{"compound": "Si vacancy with added 3 H near the interface of SiO2 on Si(001) (model 3)", "system": "3.4 Å deep in Si, measured from interface 1", "method": "HSE06", "remark": "one site in one model; shallow levels aren't counted", "stable defect charge at EF − EV = 0, with EV that of Si [e]": 1, "equilibrium charge state at EF = EC in Si [e]": -1}